Calculated properties

Li4CoSiO6 (C2) / r2SCAN+U / distance between the nearest silicon and oxygen atoms: 1.78 Å / distance between the nearest cobalt and oxygen atoms: 1.84 Å / distance between the nearest lithium and oxygen atoms: 1.97 Å
monoclinic HgCu2K2Cl6 (No. 12) / r2SCAN+rVV10 / distance between the nearest copper and chlorine atoms: 2.20 Å / distance between the nearest mercury and chlorine atoms: 2.65 Å / distance between the nearest potassium and chlorine atoms: 3.08 Å
tetragonal In2Ir3Nb (No. 123) / r2SCAN meta-GGA / distance between the nearest niobium and iridium atoms: 2.77 Å / distance between the nearest iridium and indium atoms: 2.79 Å
tetragonal PtNiCo2 (No. 123) / r2SCAN meta-GGA / nearest-neighbour Co–Co distance: 2.54 Å / distance between the nearest nickel and platinum atoms: 2.54 Å
tetragonal BiBa5SbO2 (No. 123) / r2SCAN+rVV10 / distance between the nearest barium and oxygen atoms: 2.54 Å / distance between the nearest barium and bismuth atoms: 3.55 Å / distance between the nearest barium and antimony atoms: 3.78 Å
cubic Fr2PoCl6 (No. 225) / r2SCAN+rVV10 / distance between the nearest polonium and chlorine atoms: 2.61 Å / distance between the nearest francium and chlorine atoms: 3.74 Å
La4GeSbTe2 (P2/m) / r2SCAN+rVV10 / distance between the nearest lanthanum and germanium atoms: 3.09 Å / distance between the nearest lanthanum and antimony atoms: 3.19 Å / distance between the nearest lanthanum and tellurium atoms: 3.26 Å
orthorhombic HgEuRbSe3 (No. 63) / r2SCAN+rVV10 / distance between the nearest mercury and selenium atoms: 2.60 Å / distance between the nearest europium and selenium atoms: 2.96 Å / distance between the nearest rubidium and selenium atoms: 3.42 Å
orthorhombic Zr2HfSc3 (No. 59) / r2SCAN meta-GGA / distance between the nearest scandium and zirconium atoms: 3.11 Å / distance between the nearest scandium and hafnium atoms: 3.13 Å
monoclinic Zn3Ni2Hf2 (No. 12) / r2SCAN meta-GGA / distance between the nearest nickel and zinc atoms: 2.45 Å / distance between the nearest hafnium and nickel atoms: 2.60 Å
Ba3Sr2Mg2Au4 (P-3m1) / r2SCAN+rVV10 / distance between the nearest magnesium and gold atoms: 2.72 Å / distance between the nearest strontium and gold atoms: 3.12 Å / distance between the nearest barium and gold atoms: 3.31 Å
trigonal BeSrAsH (No. 156) / r2SCAN meta-GGA / distance between the nearest beryllium and hydrogen atoms: 1.46 Å / distance between the nearest beryllium and arsenic atoms: 2.36 Å / distance between the nearest strontium and hydrogen atoms: 2.38 Å
orthorhombic CuRhTi4 (No. 65) / r2SCAN meta-GGA / distance between the nearest titanium and copper atoms: 2.67 Å / distance between the nearest titanium and rhodium atoms: 2.67 Å
SrCu3Ge2 (C2/m) / r2SCAN meta-GGA / distance between the nearest copper and germanium atoms: 2.38 Å / distance between the nearest strontium and germanium atoms: 3.24 Å
tetragonal GaRh4TiMg2 (No. 123) / r2SCAN meta-GGA / distance between the nearest magnesium and rhodium atoms: 2.64 Å / distance between the nearest rhodium and gallium atoms: 2.64 Å / distance between the nearest titanium and rhodium atoms: 2.64 Å
La6RhIr2Pt (R3) / r2SCAN meta-GGA / distance between the nearest lanthanum and rhodium atoms: 2.89 Å / distance between the nearest lanthanum and iridium atoms: 2.91 Å / distance between the nearest lanthanum and platinum atoms: 2.97 Å
tetragonal BiNbZr2 (No. 123) / r2SCAN meta-GGA / distance between the nearest zirconium and niobium atoms: 3.04 Å / distance between the nearest zirconium and bismuth atoms: 3.10 Å
Ta2CrFe (Fm-3m) / r2SCAN meta-GGA / distance between the nearest tantalum and chromium atoms: 2.64 Å / distance between the nearest tantalum and iron atoms: 2.64 Å
monoclinic ZnTl2Br8 (No. 12) / r2SCAN+rVV10 / distance between the nearest thallium and bromine atoms: 2.54 Å / distance between the nearest zinc and bromine atoms: 2.59 Å
tetragonal ZnMgCuF6 (No. 102) / r2SCAN+U / distance between the nearest copper and fluorine atoms: 1.93 Å / distance between the nearest magnesium and fluorine atoms: 1.94 Å / distance between the nearest zinc and fluorine atoms: 1.97 Å
rhombohedral Hg6AgF12 (No. 148) / r2SCAN meta-GGA / distance between the nearest mercury and fluorine atoms: 2.29 Å / distance between the nearest silver and fluorine atoms: 2.40 Å
tetragonal Ga4Ti2Er (No. 139) / r2SCAN meta-GGA / nearest-neighbour Ga–Ga distance: 2.59 Å / nearest-neighbour Ti–Ti distance: 2.76 Å / distance between the nearest erbium and gallium atoms: 2.87 Å
rhombohedral AuIr3La8Te4 (No. 166) / r2SCAN+rVV10 / distance between the nearest lanthanum and iridium atoms: 2.92 Å / distance between the nearest lanthanum and gold atoms: 3.05 Å / distance between the nearest lanthanum and tellurium atoms: 3.23 Å
CsCl-type GaIr / r2SCAN meta-GGA / distance between the nearest iridium and gallium atoms: 2.62 Å